{"compound": "P63/mmc NiSb(10-11) on P21/c ZrO2(111)", "method": "r2SCAN+rVV10", "minimum interfacial distance [Å]": 1.88, "potential step due to the interface dipole [eV]": 0.323}